Simulation summary

dimerized Si(100) slab (2×1 reconstruction, one terminal H per dimer atom), band of the rock of CH3 bonded to O (4 modes per cell) at the reacting site after the step Si-H* + Si(nPr)(OMe)3 → Si-Si(nPr)(OMe)2* + MeOH, in-plane cell area of 1.2 nm²; r²SCAN+rVV10 (remark: not checked against measurements; this method's intensities are noisy on Si and Ge, and weak ones by twofold or more; the product may have lower forms); integrated IR absorption intensity per cell, polarised along the surface normal 2.1 km/mol
α-cristobalite SiO2(101) with 4.9 single silanols per nm², band of the bend of OH bonded to Si (the higher in wavenumber of 2 such; one mode per cell) at the reacting site after the step Hf-O-H* + SiCl4 → Hf-O-SiCl3* + HCl (earlier: HfCl4 binds at O-H and loses Cl as HCl, then H2O replaces the grafted group's Cl with OH, releasing HCl (three times)), 1.6 nm² cell; DFT-PBEsol (remark: not checked against measurements; a dipole slope is far from the other methods'; the product may have lower forms); integrated IR absorption intensity per cell, polarised along the surface normal 0.3 km/mol